Calculated properties

1. SiH2 adsorbed on the clean Mo(110) surface, coverage 0.89 per nm², reacted: split into SiH (on Mo) and H (on Mo), 1 Si-H bond opened: rev-vdW-DF2 (remark: the same calculation in r2SCAN+rVV10 missed its lab check; other products may be lower) reactive adsorption energy from the gas (negative if exothermic) -4.53 eV